{"compound": "B2 FeTi", "method": "PW91", "average v_F [10⁵ m/s]": 4.079, "direction-averaged Drude plasma frequency [eV]": 3.697, "product of resistivity and electron mean free path, averaged over directions [10⁻¹⁶ Ω m²]": 19.77}
{"compound": "BInSb2", "space_group": "R3m, No. 160", "method": "GGA-PBE", "remark": "doubtful", "average v_F [10⁵ m/s]": 4.530}
{"compound": "MgSnSb2 (magnesium tin antimonide)", "space_group": "R3m, No. 160", "method": "GGA-PBEsol", "average v_F [10⁵ m/s]": 3.651}
{"compound": "NiCu intermetallic", "space_group": "P-6m2, No. 187", "method": "GGA-PBEsol", "average v_F [10⁵ m/s]": 3.451, "maximum atom-resolved spin moment [μ_B]": 0.124}
{"compound": "CsCeO2 (cesium cerium oxide)", "space_group": "P4/mmm, No. 123", "method": "DFT-LDA", "average v_F [10⁵ m/s]": 1.139, "maximum atom-resolved spin moment [μ_B]": 0.225}
{"compound": "CuSnO2 (copper tin oxide)", "space_group": "P4mm, No. 99", "method": "rev-vdW-DF2", "average v_F [10⁵ m/s]": 3.665}
{"compound": "Sb", "space_group": "Pm-3m", "system": "at 8 GPa", "method": "PBE+D3(BJ)", "average v_F [10⁵ m/s]": 16.74}
{"compound": "dhcp lanthanum", "system": "initial space group P63/mmc", "method": "rSCAN", "remark": "doubtful", "average v_F [10⁵ m/s]": 2.871}
{"compound": "CsCl-type cobalt monosilicide", "space_group": "Pm-3m, No. 221", "method": "GGA-PBE", "remark": "doubtful", "average v_F [10⁵ m/s]": 2.523}
{"compound": "tetragonal titanium hydride", "method": "WC", "remark": "doubtful", "average v_F [10⁵ m/s]": 2.411}
{"compound": "AlCu3", "space_group": "Pmm2", "system": "on the lattice of NiCu3", "method": "vdW-DF", "remark": "doubtful", "average v_F [10⁵ m/s]": 8.275}
{"compound": "GaGe (gallium germanide)", "space_group": "P6_3mc, No. 186", "method": "GGA-PBEsol", "remark": "doubtful", "average v_F [10⁵ m/s]": 8.884}